First-principles data

Compound; Symmetry; Theory; Result
Ba2Zn2AsPO; Cm; r2SCAN; "Fröhlich-model mass m* of valence-band holes 0.67 mₑ; Fröhlich effective mass for electrons 0.38 mₑ"
CaZn2TeO6; R3; r2SCAN; "strongest IR peak position 417 cm⁻¹; intensity of the strongest IR band 1538 km/mol; total integrated IR intensity 6350 km/mol; maximum polar-mode LO frequency ωLO 733 cm⁻¹"